DFT results

Compound & Case & Functional & Remark & Result \\
\hline
amorphous InGaZnO$_{4}$ cooled from the melt at 270 K/ps & O atom (bonded to 1 Ga and 2 Zn; 3.45 Å from the defect) at an O vacancy holding one H (charge +1; as H on metal; the missing O was bonded to 1 Ga and 3 Zn; nearest metals Ga at 1.8 Å, Zn at 2.1 Å, Zn at 2.3 Å, Zn at 2.8 Å and Zn at 2.9 Å) & HSE06 on r2SCAN geometries & such values missed their lab check; a learned potential made the glass & ¹⁷O quadrupolar coupling constant C_Q 3.99 MHz \\
amorphous InGaZnO_x (In/Ga/Zn molar ratio 4/2/3) & O atom (bonded to 3 In and 1 Zn; 2.76 Å from the defect) at interstitial H (charge -1; as a hydroxyl; nearest metals Zn at 2.5 Å, In at 2.5 Å, In at 2.5 Å, In at 2.7 Å and Zn at 2.9 Å) & LAK on r2SCAN geometries & such values missed their lab check; a learned potential made the glass; it may ionize in a larger cell; metals trap two of the electrons, and in HSE06 such forms are almost never as stable as charge +1; the sign means little, as η is near 1 & ¹⁷O quadrupolar coupling constant C_Q -1.57 MHz \\
amorphous InGaZnO_x (In/Ga/Zn molar ratio 1/1/2) & O atom (bonded to 2 In and 1 Ga; 2.62 Å from the defect) at an O vacancy holding two H (charge +2; as one H on metal and a hydroxyl; the missing O was bonded to 3 In and 1 Zn; nearest metals Zn at 1.9 Å, In at 2.0 Å, In at 2.3 Å, In at 2.9 Å and Zn at 3.7 Å) & DFT (r2SCAN) & such values missed their lab check; a learned potential made the glass & ¹⁷O quadrupolar coupling constant C_Q 5.94 MHz; electric field gradient asymmetry parameter 0.44 \\